Simulation summary

HfZrO4 (Pc), Ga on Hf's site next to interstitial H, polar orthorhombic phase, Hf and Zr in alternate (001) planes, charge -1, spin 1/2, about C1 symmetry, nucleus: O with 1 Hf at 1.98 Å and 1 Zr at 2.04 Å, 2.47 Å from the atom with the most spin by DD-PBE0 on HSE06 geometries (remark: this charge is never the stable one) → ¹⁷O A_iso -43.7 MHz, axial component of the ¹⁷O hyperfine tensor, (A∥ − A_iso)/2 -5.46 MHz, ¹⁷O CQ 1.26 MHz, ∫(ρ↑ − ρ↓) dV over the atom's Voronoi cell 0.043 electrons